Simulation summary

InLuGe2O7 (space group C2/m), on the lattice of InScGe2O7; PBEsol; median of the optical transition energies 9.526 eV
MgPd3Cu2 (space group P-3m1); PBEsol; V/N 13.6 A^3/atom
Ce2CuRuSi2 (space group P-4m2), +1.5% biaxial strain in the (001) plane; TASK; electronic density of states near the Fermi level (within about 0.2 eV) 1.272 states/eV per atom; spin polarisation near the Fermi level 61.91 %; maximum spin magnetic moment on a single atom 0.952 μB
Si2HCl5 (space group P21/c), at 1 GPa; HSEsol; computed direct gap E_g,dir 5.854 eV; direction-averaged hole mass m_h (harmonic mean) 2.393 m_e
NbMnRuGa (space group F-43m), -3% biaxial strain in the (001) plane; r2SCAN+rVV10; electronic density of states near the Fermi level (within about 0.2 eV) 0.631 states/eV per atom; mean Fermi velocity ⟨v_F⟩ 2.133 10⁵ m/s; spin polarisation near the Fermi level -90.21 %; maximum spin magnetic moment on a single atom 1.286 μB; strain energy per atom 18.78 meV/atom; mean in-plane stress σ_∥ (positive = tensile) -7.565 GPa
MgY2Ni4Sn3 (space group P-4m2); PET-OMat-S (machine-learned potential); ΔE_f -0.46 eV/atom
BaCu3O4 (space group Cmmm), -2.25% uniaxial strain along [100], other dimensions held; PET-OMat-S (machine-learned potential); strain energy per atom 6.023 meV/atom; uniaxial stress (tension positive) -5.601 GPa
gamma-MnS (space group P63mc), spins 90° spiral; BLYP; net magnetic moment μ 0.00 μB/atom
In2Al4As5Sb (space group P3m1), +1% biaxial strain in the (0001) plane, other dimensions held; MACE-MPA-0+D3(BJ) (machine-learned potential); strain energy per atom 2.496 meV/atom; mean in-plane stress σ_∥ (positive = tensile) 1.523 GPa
Y3Au2Mg3 (space group P-62m), on the lattice of Y3Au2Ag3; r2SCAN; average nearest-neighbor distance ⟨d_NN⟩ 2.934 angstrom; average Mg-site bond length (12 nearest neighbors) 3.247 angstrom
Cr4Ru (space group I4/m), -3% biaxial strain in the (100) plane, other dimensions held; MACE-MPA-0 (machine-learned potential); strain energy per atom 36.71 meV/atom; mean in-plane stress σ_∥ (positive = tensile) -17.52 GPa
GeZnSi2O6 (space group P3m1); r2SCAN; mass density 4.719 g/cm^3; average nearest-neighbor distance ⟨d_NN⟩ 1.812 angstrom; a 3.134 angstrom; cell length c 12.00 angstrom; average Ge-site bond length (6 nearest neighbors) 2.304 angstrom